Simulation summary

ordered K0.5Na0.5MnO2 in C2/m / r²SCAN+rVV10 / enthalpy of formation -2.1 eV atom⁻¹
Cs2HgPdCl6 in I4/mmm / r²SCAN+rVV10 / enthalpy of formation -1.5 eV atom⁻¹
Ti3NbH6 in R-3m / DFT-PBE / enthalpy of formation -0.4 eV atom⁻¹
H7Mg2Mn in Pmmn / DFT-r2SCAN / enthalpy of formation -0.2 eV atom⁻¹